First-principles data

We ran DFT-r2SCAN on NiCu4 [I4/m] (-2.4% biaxial strain in the (001) plane) (remark: without LO-TO splitting) and found that its top zone-centre optical mode is 262 1/cm.